Formula & System & Theory & Bader charge on the adsorbate (net, positive for electron loss) [e] & Adsorbate-induced work-function shift, Δφ [eV] \\
\hline
SiF2 adsorbed on the bare (110) facet of Mo & associative (non-dissociative) adsorption at 0.89 nm⁻² & r2SCAN+rVV10 & -0.49 & 0.34 \\